DFT results

r2SCAN predicts that Zr₃RuO (Pnma) has a net moment of 0.0 μB/atom.

r2SCAN gives Na₂Au₂Sn (C2/c) a net moment of 0.0 μB/atom.